At the r2SCAN level, MgIr2Al2 [P4/mbm, #127] shows a modulus of the iridium nuclear quadrupole coupling e²Qq/h of 651 MHz and a highest pure quadrupole resonance frequency of iridium of 327 MHz.

At the r2SCAN level, TiPd6Hg [P4/mmm, #123] shows a modulus of the mercury nuclear quadrupole coupling e²Qq/h of 51.4 MHz and a highest pure quadrupole resonance frequency of mercury of 25.7 MHz.

At the r2SCAN level, NiIrVS4 [Imma] shows a modulus of the iridium nuclear quadrupole coupling e²Qq/h of 138 MHz and a highest pure quadrupole resonance frequency of iridium of 69.0 MHz.

According to r2SCAN, InIrSe3 [C2/m, #12] has a modulus of the iridium nuclear quadrupole coupling e²Qq/h of 109 MHz and a highest pure quadrupole resonance frequency of iridium of 57.8 MHz.